Calculated properties

DFT-r2SCAN run on LaZnNTe (P63mc) finished: E_f = -1.18 eV per atom
DFT-HSE06 run on Na2CdS2 (Pbcn) finished: theoretical band gap E_g = 2.89 eV